crystal  space group  system  theory  calculated energy band gap [eV]
HfZr3S8  P2/m  sheet, 1 layer  HSE06+D3(BJ)  2.02
rhombohedral Sb₂STe₂  R3̄m, No. 166  freestanding sheet, 2-layer  rVV10  0.47